First-principles data

ωB97M-V//r2SCAN+rVV10 run on bulk crystalline MnCl2 (R-3m), etch reaction MnCl2(s) + H2(g) → MnHCl(g) + HCl(g) (remark: only r2SCAN+rVV10 has a lab check's verdict) finished: overall reaction energy per atom removed = 4.10 eV
optB88-vdW on rev-vdW-DF2 geometries run on bare W(110), ordered monolayer of the thiol C6HF5S (R-SH → RS* + ½ H2, R = pentafluorophenyl), 2.83 molecules per nm², 1 per cell (remark: this kind of calculation missed its lab check; such changes were mostly too negative; noisy by about 0.05 eV; a packing with broken molecules is lower, so the layer may not last) finished: coating-induced work function change = -0.06 eV
DD-PBE0 on HSE06 geometries run on ferroelectric orthorhombic HfO2, F(O)-Al(Hf) associate, charge -1, spin 1/2, on the O site with 3 Hf at a mean 2.10 Å, about C1 symmetry, nucleus: Hf with 7 O at 2.05 to 2.28 Å, 3.24 Å from the atom with the most spin (remark: this charge is never the stable one; the electron may be partly the host's own) finished: Voronoi spin population of the atom = 0.215 electrons
HSE06 on r2SCAN geometries run on amorphous Ga-Zn oxide (Ga:Zn = 5:1), H atom (of a hydroxyl; nearest O at 1.032 and 1.47 Å; its O has Ga at 1.90 Å (which has 4 O), Zn at 1.97 Å (4 O)) at interstitial H (charge +1; as a hydroxyl; nearest metals Ga at 2.3 Å, Zn at 2.3 Å, Ga at 2.7 Å, Ga at 3.0 Å and Ga at 3.6 Å) (remark: such values missed their lab check, which had only other elements; a learned potential made the glass) finished: ²H NMR quadrupolar coupling parameter C_Q = 0.130 MHz, EFG tensor asymmetry = 0.18